Simulation summary

With LDA, we obtain for Zr₃TiAs₄(112̄0) in P3m1 (9.3 Å film) a DOS within ~0.2 eV of EF of 0.633 states/eV per atom.
With r2SCAN, we obtain for Ca₂Pd₄InSn(101̄0) in P3̄m1 (3.9 Å film) a work function φ of 3.35 eV.
Calculations on TaW₄Mo₅ in P4/mmm with PET-OMAD-S (machine-learned potential) yield a V/N of 15.7 Å3/atom.
With LDA, we obtain for neutral V_F (next to 6 F and 3 Y) in YF₃ in P3̄c1 (24-atom cell) a calculated widest band gap in the vicinity of the Fermi level of 5.695 eV and a calculated gap between the highest occupied and lowest unoccupied levels of 0.358 eV.
Calculations on a two-dimensional crystal of HfSeTe in Cm (2 layers) with HSE06+D3(BJ) yield a calculated Eg of 0.37 eV.
Calculations on ZnTiO₃(110) in P1̄ (11.7 Å film) with PBEsol yield a calculated Eg of 2.99 eV. Experimentally, bulk ZnTiO3 (R-3) has a band gap of 3.06 eV.
With BEEF-vdW, we obtain for the (11-20) surface of Ti2InS in R3m (10.0 Å film) a work function φ of 3.83 eV.
Calculations on Y₅ScAl₄(110) in P4/mmm (5.0 Å film) with PET-MAD-S 1.6 (machine-learned potential) yield a γ_surf of 1.15 J/m2.
Calculations on a neutral Al-on-In antisite in InGa2Al3P6 in P3m1 (48-atom cell) with r2SCAN yield a calculated widest band gap in the vicinity of the Fermi level of 1.762 eV and a calculated gap between the highest occupied and lowest unoccupied levels of 1.762 eV.
With r²SCAN+SOC, we obtain for La₃Zn₂Al(110) in P4/mmm (5.2 Å film) (remark: doubtful) a DOS within ~0.2 eV of EF of 0.884 states/eV per atom.
With r2SCAN, we obtain for Sr₂Ag₂In in C2/c a minimum distance between any two atoms of 2.846 angstrom.
With LDA, we obtain for a (010)-oriented film of RuCuO₄ (about 9 Å thick ({100} on the underlying tetragonal axes)) a calculated Eg of 0.00 eV.
Calculations on PbFe₂HfO₆ in Pmn2₁ with HSE06 (remark: not the ground state) yield an a-axis lattice constant of 7.693 angstrom, a b of 5.609 angstrom, a cell length c of 5.362 angstrom, a density ρ of 8.518 g cm⁻³, a mean nearest-neighbour distance of 2.051 angstrom and a minimum distance between any two atoms of 1.999 angstrom.
With r2SCAN, we obtain for Li₄SeO₅(001) in C2/c (15.5 Å film) a γ_surf of 0.71 J/m2.
Calculations on Ba₂Ir₃O₈(110) in C2/m (11.1 Å film) with SG4 yield a work function φ of 3.28 eV.
With HSE06, we obtain for Pt₄Pd₅Ge₄(101) in I4/m (11.1 Å film) (remark: doubtful: it includes the strain energy of another functional's geometry) a γ_surf of 1.31 J/m2.